DFT results

r²SCAN on HSE06 geometries gives a Fe interstitial (Fe_i) in β-N4Si3 (charge -2, spin 1, about Cs symmetry, nucleus: N with 4 Si at 1.80 to 1.89 Å, 2.78 Å from the atom with the most spin) (remark: the sign means little, as η is near 1) a quadrupole coupling eQVzz/h of ¹⁴N of -1.23 MHz.